compound	space group	theory	result
SrCa$_{4}$Ag$_{2}$	No. 11	r2SCAN meta-GGA	minimum calcium–silver bond distance d$_{min}$ 3.07 Å; minimum strontium–silver bond distance d$_{min}$ 3.32 Å
MnPtZn$_{4}$	No. 65	r2SCAN meta-GGA	minimum manganese–zinc bond distance d$_{min}$ 2.68 Å; minimum platinum–zinc bond distance d$_{min}$ 2.70 Å; nearest-neighbour Zn–Zn distance 2.70 Å
Np3Se4	I-43d	r2SCAN meta-GGA	minimum neptunium–selenium bond distance d$_{min}$ 2.99 Å
MgIr3	Cmmm	r2SCAN meta-GGA	nearest-neighbour Ir–Ir distance 2.73 Å; minimum magnesium–iridium bond distance d$_{min}$ 2.73 Å
Ba$_{6}$Sb$_{2}$AsS	No. 14	r2SCAN+rVV10	minimum barium–sulfur bond distance d$_{min}$ 3.11 Å; minimum barium–arsenic bond distance d$_{min}$ 3.15 Å; minimum barium–antimony bond distance d$_{min}$ 3.49 Å
LaNi$_{2}$Cu$_{10}$	No. 69	r2SCAN meta-GGA	nearest-neighbour Cu–Cu distance 2.40 Å; nearest-neighbour Ni–Ni distance 2.40 Å; minimum nickel–copper bond distance d$_{min}$ 2.42 Å; minimum lanthanum–copper bond distance d$_{min}$ 3.00 Å
V$_{6}$RhGe	No. 200	r2SCAN meta-GGA	nearest-neighbour V–V distance 2.35 Å; minimum vanadium–rhodium bond distance d$_{min}$ 2.65 Å; minimum vanadium–germanium bond distance d$_{min}$ 2.66 Å
Ca$_{2}$Rh$_{5}$InSi$_{2}$	No. 127	r2SCAN meta-GGA	minimum rhodium–silicon bond distance d$_{min}$ 2.36 Å; minimum rhodium–indium bond distance d$_{min}$ 2.82 Å; minimum calcium–silicon bond distance d$_{min}$ 2.85 Å
Ce2W3O12	C2/c	r2SCAN+U	minimum tungsten–oxygen bond distance d$_{min}$ 1.75 Å; minimum cerium–oxygen bond distance d$_{min}$ 2.40 Å
K$_{2}$NpBr$_{2}$Cl$_{4}$	No. 12	r2SCAN+rVV10	minimum neptunium–chlorine bond distance d$_{min}$ 2.60 Å; minimum neptunium–bromine bond distance d$_{min}$ 2.76 Å; minimum potassium–chlorine bond distance d$_{min}$ 3.22 Å
In$_{3}$Ga$_{2}$Sn$_{4}$	No. 15	r2SCAN meta-GGA	minimum gallium–tin bond distance d$_{min}$ 2.76 Å; minimum indium–gallium bond distance d$_{min}$ 2.84 Å; minimum indium–tin bond distance d$_{min}$ 3.01 Å
ordered Rb$_{0.2}$K$_{0.8}$Cl	No. 12	r2SCAN+rVV10	minimum potassium–chlorine bond distance d$_{min}$ 3.10 Å; minimum rubidium–chlorine bond distance d$_{min}$ 3.21 Å
Mn3Al4Si2	C2	r2SCAN meta-GGA	minimum manganese–silicon bond distance d$_{min}$ 2.43 Å; minimum manganese–aluminum bond distance d$_{min}$ 2.48 Å; nearest-neighbour Al–Al distance 2.54 Å
RbGaZrCl6	P-31c	r2SCAN+rVV10	minimum zirconium–chlorine bond distance d$_{min}$ 2.48 Å; minimum gallium–chlorine bond distance d$_{min}$ 2.94 Å; minimum rubidium–chlorine bond distance d$_{min}$ 3.22 Å
KSe3	C2	r2SCAN+rVV10	nearest-neighbour Se–Se distance 2.35 Å; minimum potassium–selenium bond distance d$_{min}$ 3.26 Å
BaAu$_{4}$SnSb$_{2}$	No. 123	r2SCAN+rVV10	minimum gold–antimony bond distance d$_{min}$ 2.75 Å; minimum gold–tin bond distance d$_{min}$ 2.85 Å; minimum barium–gold bond distance d$_{min}$ 3.65 Å